{"compound": "amorphous InGaZnO4", "system": "O atom (neighbours Ga at 1.88 Å (which has 4 O), Ga at 1.91 Å (4 O), Zn at 2.05 Å (4 O), Zn at 2.23 Å (4 O); 2.73 Å from the defect) at an O vacancy holding two H (charge 0; as two H on metals; the missing O was bonded to 2 Ga and 1 Zn; nearest metals Ga at 1.9 Å, Zn at 2.1 Å, Ga at 2.5 Å, Ga at 3.1 Å and Zn at 3.4 Å)", "method": "LAK on r²SCAN geometries", "remark": "such values missed their lab check; a learned potential made the glass", "¹⁷O quadrupolar coupling constant C_Q [MHz]": 3.84, "asymmetry parameter of the nuclear quadrupole interaction": 0.42}
{"compound": "In0.5Al0.5As/In0.5Ga0.5As(001) with the In0.5Al0.5As coherently strained to the substrate", "system": "mean line of the regular In atoms inside the In0.5Al0.5As in a stack", "method": "r²SCAN ΔSCF on HSE06 geometries", "remark": "one small model of the interface; the alloy is an ordered stand-in; includes this model's interface dipole", "In 3d core-level shift vs. InCl3 gas (solid BE from the In0.5Ga0.5As VBM, gas BE from the vacuum level) [eV]": -9.19}
{"compound": "amorphous Al2O3 layer between (001)-oriented TaN electrodes with an additional 4.8 oxygen atoms per square nanometre", "system": "Al atom (bonded to 5 O at 1.78 to 1.95 Å; 3.3 Å into the amorphous Al2O3 from the electrode's outer plane) in a stack", "method": "r²SCAN ΔSCF", "remark": "atoms' shifts narrowly missed their lab check; one small model of the interface; the stack has a lower, rebuilt form; the oxide's binding energies are probably too high", "BE(Al 2p) from the Fermi level after calibration against a single measured line [eV]": 75.20}
{"compound": "the gas-phase dissociative electron attachment e⁻ + Ru(iPrCp)2 → Ru(iPrCp) + iPrCp⁻", "method": "r²SCAN-D4//ωB97X-D3(BJ)", "remark": "not checked against measurements", "thermochemical onset at 0 K [eV]": 4.25}
{"compound": "clean NiSi(010) (Pnma setting, b the shortest axis)", "system": "surface Ni atom (bonded to 4 Si, and to C and Al of the adsorbate; 0.3 Å above the adsorbate-free surface's top heavy atom) beside intact adsorbed AlMe3, adsorbate coverage of 0.89 per nm²", "method": "r²SCAN on r²SCAN+rVV10 geometries", "remark": "the thin slab distorts; the surface is metastable, as it has a lower form; at best metastable, as a reacted form is lower", "Bader effective charge of nickel in the ground state [e]": -0.55, "Bader charge of Ni with the core hole (hole charge included) [e]": -0.12}
{"compound": "wurtzite GaN", "space_group": "P63mc", "system": "Sc on Ga's site, neutral, 1e20 defects/cm³", "method": "PBEsol (partly with r²SCAN force constants) + T-matrix and Boltzmann transport", "remark": "the same calculation in r2SCAN missed its lab check; from a small supercell, whose images affect the defect strongly", "mean phonon-defect scattering rate τ⁻¹ at a frequency of 1 THz [ns⁻¹]": 0.076, "mean phonon-defect scattering rate τ⁻¹ at a frequency of 1.5 THz [ns⁻¹]": 0.37, "mean phonon-defect scattering rate τ⁻¹ at a frequency of 2 THz [ns⁻¹]": 1.2, "mean phonon-defect scattering rate τ⁻¹ at a frequency of 3 THz [ns⁻¹]": 5.9, "mean phonon-defect scattering rate τ⁻¹ at a frequency of 4 THz [ns⁻¹]": 18, "mean phonon-defect scattering rate τ⁻¹ at a frequency of 6 THz [ns⁻¹]": 12}
{"compound": "bare W(110) surface", "system": "tetrakis(dimethylamido)hafnium adsorbed on a full inhibitor layer of trimethylamine (bound by NMe3 → C3H8N* + ½ H2; 3.4 per nm²), A = 1.48 nm² per cell", "method": "transition-state theory on r²SCAN+rVV10", "remark": "not checked against measurements; with estimated vibrations", "Arrhenius activation energy Ea,des for desorption of the intact molecule, T = 250 °C [eV]": 0.64, "log₁₀ of the Arrhenius prefactor for desorption of the intact molecule, in s⁻¹, at 250 °C": 19.1, "log10 of the rate coefficient for molecular desorption in s⁻¹ at 150 °C": 11.4, "log10 of the rate coefficient for molecular desorption in s⁻¹ at 250 °C": 12.9}
{"compound": "the aqueous equilibrium [GeF(OH)4]⁻ + H2O ⇌ [GeF(OH)5]²⁻ + H⁺", "method": "DLPNO-CCSD(T)/CBS//B3LYP-D4 plus ωB97M-V/SMD solvation with no outer waters and a literature proton hydration energy", "remark": "the same calculation in ωB97M-V/SMD missed its lab check; the method's mean absolute error on like measurements is 4.4 log units", "pKa (25 °C)": 23.1}
{"compound": "alpha-germanium", "system": "H-C pair (H_{i}–C_{Ge}), net magnetization 1 μB (q = 0), 0 μB (q = -1), metastable geometry for q = 0", "method": "DD-r²SCAN", "remark": "it has rearranged away from the named sites", "(0/-1) charge transition level above the VBM [eV]": 0.10, "(0/-1) charge transition level below the CBM [eV]": 0.60}
{"compound": "amorphous Al2O3 with 7.2 OH/nm²", "system": "reaction CF3COOH → C2O2F3* + H*, lateral cell area 1.11 nm², under 10 Pa of gas", "method": "transition-state theory on r²SCAN+rVV10", "remark": "this method missed its lab check on sticking probabilities; no saddle was found; one patch of a glass that a learned potential made; the product can fall back, so it assumes a further step that takes 1 s; the slab has a lower form", "log₁₀ of the net reaction rate per surface site (s⁻¹) at 150 °C, side reactions ignored": 4.4, "log₁₀ of the net reaction rate per surface site (s⁻¹) at 250 °C, side reactions ignored": 2.3, "log₁₀ of the net reaction rate per surface site (s⁻¹) at 350 °C, side reactions ignored": -0.4, "log₁₀ of the net reaction rate per surface site (s⁻¹) at 450 °C, side reactions ignored": -2.3}
{"compound": "AlN(0001) surface terminated by NH2 on three quarters of the top Al and by NH3 on the remaining quarter", "system": "reaction N-H* + HfCp2Me2 → N-Hf(C5H5)2Me* + CH4 (HfCp2Me2 = bis(cyclopentadienyl)dimethylhafnium), A = 1.00 nm² per cell", "method": "optB88-vdW//r²SCAN+rVV10", "remark": "not checked against measurements; the polar slab has an unscreened field", "reaction energy from the separated reactants to the adsorbed products [eV]": -0.60, "energy of the separated products relative to the separated reactants [eV]": -0.30, "overall energy change from isolated reactants to isolated products (with annealing of the surface) [eV]": -0.59, "byproduct desorption energy, E_des [eV]": 0.30}
{"compound": "bare Co(0001) surface", "system": "reaction Ru(EtCp)2 → Ru(EtCp)* + EtCp* (Ru(EtCp)2 = bis(ethylcyclopentadienyl)ruthenium) at a full inhibitor layer of aniline (bound by aniline → C6H6N* + ½ H2; 2.0 per nm²), less one molecule per cell,, A = 1.47 nm² per cell", "method": "r²SCAN+rVV10", "remark": "not checked against measurements; from a constrained structure, not a true saddle; the top may be a constrained point on the way into the layer", "ETS − E(separated reactants) [eV]": -0.42, "activation barrier from the adsorbed state [eV]": 0.82, "change in transition-state energy due to the inhibitor (inhibited − uninhibited, most favorable site on each) [eV]": 0.19}
{"compound": "B adatom on Cu(111)", "method": "rev-vdW-DF2", "remark": "this method missed its lab check", "formation energy relative to BH3(g) and H2(g) [eV]": 0.87}
{"compound": "chlorine–rhenium neutral-atom pair in isolation", "system": "lowest potential curve found, separated-atom asymptote set to zero", "method": "scalar-relativistic MP2", "remark": "not checked against measurements; lacks spin-orbit coupling, which matters here", "V(r = 1 Å) [eV]": 130.4, "V(r = 1.1 Å) [eV]": 81.58, "V(r = 1.2 Å) [eV]": 50.77, "V(r = 1.3 Å) [eV]": 31.39, "V(r = 1.4 Å) [eV]": 19.03, "V(r = 1.5 Å) [eV]": 11.08}
{"compound": "Si2N2O", "space_group": "Cmc21", "system": "vacancy of N, net spin 0 μB at charge +1 and 1 μB at charge 0", "method": "DFT (r2SCAN)", "remark": "the same atoms are lower as another defect; such values missed their lab check", "relaxation energy in charge state +1, from the equilibrium geometry of charge state 0 [eV]": 1.27, "HR factor, q = +1, starting at the q = 0 geometry": 37, "effective vibrational quantum ħΩ at charge +1 along the generalized coordinate Q between charge states +1 and 0 [meV]": 29, "relaxation energy in charge state 0, from the equilibrium geometry of charge state +1 [eV]": 1.44, "HR factor, q = 0, starting at the q = +1 geometry": 37, "effective vibrational quantum ħΩ at charge 0 along the generalized coordinate Q between charge states +1 and 0 [meV]": 34}
{"compound": "gaseous RuCl2(CO)2", "system": "name: dicarbonyldichlororuthenium", "method": "ωB97X-D3(BJ)", "distance from the ruthenium centre to a ligand chlorine atom [Å]": 2.278, "distance from the ruthenium centre to a ligand carbon atom [Å]": 1.812, "∠C–Ru–C [deg]": 88, "C–Ru–Cl angle [deg]": 100, "∠Cl–Ru–Cl [deg]": 153}
{"compound": "amorphous In-Ga-Zn oxide (In:Ga:Zn = 2:3:1)", "system": "Zn atom (neighbours O at 1.99, 2.01, 2.03 and 2.10 Å; H at 1.86 Å; nearest metal Ga at 2.81 Å; 1.86 Å from the defect) at interstitial H (charge 0; as H on metal; nearest metals Zn at 1.9 Å, Zn at 1.9 Å, In at 2.8 Å, In at 3.0 Å and Ga at 3.2 Å)", "method": "DFT (r2SCAN)", "remark": "a learned potential made the glass; the isotropic part lacks core polarization; this form is never the stable one in HSE06", "isotropic value of the ⁶⁷Zn hyperfine A tensor [MHz]": -27.1, "smallest-magnitude principal value of the ⁶⁷Zn hyperfine tensor [MHz]": -15.2, "intermediate-magnitude principal value of the ⁶⁷Zn hyperfine tensor [MHz]": -24.5, "⁶⁷Zn hyperfine principal value (largest in magnitude) [MHz]": -41.4}
{"compound": "gas-phase dissociative ionization e⁻ + AuMe(PMe3) → AuMe + PMe3⁺ + 2 e⁻", "method": "PBE0-D3(BJ)//ωB97X-D3(BJ)", "remark": "not checked against measurements", "thermochemical onset at 0 K [eV]": 9.64}
{"compound": "Al(CH3CH(CH2)CH3)Cp adsorbed on Al/Rh-terminated RhAl(110)", "method": "rev-vdW-DF2", "net Bader charge of the adsorbate [e]": 0.22, "change in work function due to adsorption of one adsorbate per 1.77 nm² [eV]": -0.57, "wavenumber of the stiffest harmonic adsorbate mode [cm⁻¹]": 3090}
{"compound": "Al3Ti", "space_group": "I4/mmm", "system": "W on Al's site, the 4d Al site, D022 structure", "method": "RPBE", "remark": "not checked against measurements", "E_f − E_f,min for W sites, Al-rich limit bounded by zero native defect formation energy [eV]": 2.79, "E_f − E_f,min for W sites, Ti-rich limit bounded by zero native defect formation energy [eV]": 0.39, "ΔEf relative to the most stable W site (midpoint chemical potentials) [eV]": 1.59}
{"compound": "chromium atom replacing molybdenum in a free-standing MoSi2N4 monolayer", "method": "hybrid DFT (HSE06)", "remark": "a hybrid suits the metal reservoir poorly; not checked against measurements", "neutral formation energy from bcc Cr and bcc Mo [eV]": 1.95}
{"compound": "gas-phase reaction MoO2Br2 + Si(O)(OSiH3)2 → MoO2(OSiBr(OSiH3)2)Br", "system": "second reactant: a molecular model of a silanone, which is an Si=O; surface modeled: silica", "method": "PW6B95-D3(BJ)//ωB97X-D3(BJ)", "remark": "not checked against measurements", "H(products) − H(reactants) at 298 K [kJ/mol]": -267.9}
{"compound": "InAs", "space_group": "F-43m", "system": "Si on In's site at the antiphase boundary on (110), after sliding sideways from the ideal structure, charge +1", "method": "PBEsol on r²SCAN geometries", "remark": "not checked against measurements; the reference site may not be converged", "ΔE_seg (site adjacent to the fault plane, nearest position, negative = segregation favored) [eV]": -0.135}
{"compound": "gas-phase reaction WCl5 + H2O → WCl4(OH) + HCl", "method": "transition-state theory on CCSD(T)//PBE0-D3(BJ)", "remark": "not checked against measurements; spin-orbit coupling is treated only roughly; the barrier from the reactants' complex may be much higher", "log10 of the rate per molecule in s⁻¹ at a co-reactant partial pressure of 100 Pa and 200 °C": 1.1, "log10 of the rate per molecule in s⁻¹ at a co-reactant partial pressure of 100 Pa and 300 °C": 1.4, "log10 of the rate per molecule in s⁻¹ at a co-reactant partial pressure of 100 Pa and 400 °C": 1.7}